{"formula": "one-dimensional long-period superstructure PdCu3", "sg": "P4/mmm", "case": "at 3 GPa", "xc": "vdW-DF-C09", "D(E) averaged from about 0.4 eV below to about 0.4 eV above EF [states/eV per atom]": 0.282}
{"formula": "trigonal NbMo3S4Se4", "sg": "No. 156", "xc": "PBE+D3(BJ)", "D(E) averaged from about 0.4 eV below to about 0.4 eV above EF [states/eV per atom]": 0.207}